| formula | theory | C-P bond length in the transition state (breaking bond) [Å] | magnitude of the imaginary vibrational wavenumber at the saddle point, slab kept rigid [1/cm] | total net Bader charge of the adsorbed species in the TS geometry [e] | ZPE(TS) − ZPE(reactant state) [eV] |
|---|---|---|---|---|---|
| the reaction P(CH3)3* → P(CH3)2* + CH3* on Cu(111) | rev-vdW-DF2 | 2.58 | 226 | -0.02 | -0.08 |